r2SCAN on r2SCAN+rVV10 geometries run on (-111)-oriented monoclinic HfO2 after surface hydroxylation (2.3 × 10¹⁴ terminal and 2.3 × 10¹⁴ bridging OH groups/cm²), Al atom (bonded to 3 C, and to O of the surface) of intact adsorbed AlEt3, θ = 0.76 nm⁻² (remark: a bond of the surface opens) finished: net Bader charge of the aluminum atom in the ground state = 2.32 e, net Bader charge of the core-ionized aluminum atom, core-hole charge included = 2.40 e, Bader electrons gained by the adsorbate upon core-hole creation (overestimates the charge transfer) = 0.22
r²SCAN run on molybdenum (Mo) (space group Im-3m, No. 229), Al_Mo at the unstable stacking fault along the 1/2[11-1] slip path on (112) finished: Bader charge on Al at the site closest to the fault plane = 1.06 e, nearest-neighbour distance of Al at the site closest to the fault plane = 2.675 Å, QTAIM charge of Al at a site remote from the fault = 1.01 e, shortest bond length of Al in the bulk-like region away from the fault = 2.754 Å, relaxation volume at a bulk-like site far from the fault plane = -1.2 Å^3
r2SCAN on r2SCAN+rVV10 geometries run on clean (110) surface of RuAl, surface Al atom (bonded to 6 Ru and 3 Al, and to S of the adsorbate; level with the adsorbate-free surface's top heavy atom) beside adsorbed atomic S, θ = 1.00 nm⁻² finished: net Bader charge of the aluminum atom in the ground state = 1.90 e, net Bader charge of the core-ionized aluminum atom, core-hole charge included = 0.61 e
r²SCAN run on alpha-aluminium oxide, W(i), charge 0, atom: Al with 6 O at 1.82 to 2.04 Å, 4.7 Å from the defect finished: net Bader charge on Al in the ground state = 2.50 e, shift in the QTAIM atomic charge of Al from its value in the defect-free crystal = -0.01 e
r²SCAN run on interstitial Al in amorphous Ti35Al15N50, largest interstitial voids as initial sites, relaxed, arithmetic mean over sites (remark: a learned potential made the glass) finished: Bader partial charge of aluminum at rest, not at the saddle point = 2.38 e, Bader atomic volume of Al in the relaxed resting position = 4.3 Å^3, magnetic moment of Al at its equilibrium site = 0.0 μ_B, d_min(Al–X) at rest, X = any neighbouring atom = 1.86 Å
r²SCAN run on elemental silicon (Si) (space group Fd-3m, No. 227), brittle cleavage along a (111) sheet of Al solutes occupying Si lattice sites, Al in the uncleaved crystal, Al areal density 1.95 nm⁻², i.e. 1 per 4 primitive 2D cells, uncharged cell, interlayer spacing 2.36 Å at the cut finished: net Bader charge of aluminum = 1.84 e, shortest Al-Si interatomic distance = 2.42 Å, expansion perpendicular to the sheet = 0.07 Å
r²SCAN run on interstitial Al in amorphous Y2Si2O7, in charge state +3, mean value across supercells (remark: a learned potential made the glass) finished: Bader charge on the aluminum (Al) atom before migration = 2.59 e, net magnetic moment (spin) before the hop = 0 μ_B, distance from Al to its nearest atom at the start of migration = 1.80 Å, glass strain energy at the initial minimum of the migration path = 6.72 eV
r²SCAN run on interstitial Al in amorphous Ta3N5, charge state +3, averaged over the lowest-energy site in each cell (remark: a learned potential made the glass) finished: Al Bader charge = 2.51 e, total spin magnetic moment = 0 μ_B